* Cu2O4Y (#15): r²SCAN+U density 6.11 g/cm³